Calculated properties

The reaction O-H* + HfCp(NMe2)3 → O-Hf(C5H5)(NMe2)2* + HNMe2 (HfCp(NMe2)3 = (cyclopentadienyl)tris(dimethylamido)hafnium) at a full inhibitor layer of 1-octanethiol (bound by OctSH + OH* → C8H17S* + H2O; 4.2 per nm²), less one molecule per cell, on amorphous HfO2 with 6.7 OH/nm² (surface cell area 1.19 nm², p = 10 Pa) was studied in transition-state theory on ωB97M-V//r2SCAN+rVV10 (remark: not checked against measurements; a surface atom is drawn up, over an unknown barrier; from a constrained structure, not a true saddle; one patch of a glass that a learned potential made; the top may be a constrained point on the way into the layer; with estimated vibrations), where its log10 of the forward rate constant from the adsorbed state (s⁻¹) at 250 °C equals -12.8. Within transition-state theory on rev-vdW-DF2//r2SCAN+rVV10, the reaction [C2F3O2]* + HfCp(NMe2)3 → NMe2* + [C2F3O2]Hf(C5H5)(NMe2)2 (HfCp(NMe2)3 = (cyclopentadienyl)tris(dimethylamido)hafnium) at a full inhibitor layer of CF3COOH (bound by CF3COOH + OH* → C2O2F3* + H2O; 3.4 per nm²), less one molecule per cell, on amorphous SiO2 with 4.1 OH/nm² (surface cell area 1.45 nm², p = 10 Pa) (remark: not checked against measurements; one patch of a glass that a learned potential made; the slab has a lower form; with estimated vibrations) is found to have a log10 of the forward rate constant from the adsorbed state (s⁻¹) at 250 °C of -4.0.